DFT results

At the DFT (PBEsol) level, Mg4AsPN6 [Cm] shows a theoretical band gap of 3.00 eV.
According to LAK, ordered Cs0.5Rb1.5KAs [P3m1] (uniaxial strain ∥ [0001]: +2%) has a theoretical band gap of 0.36 eV.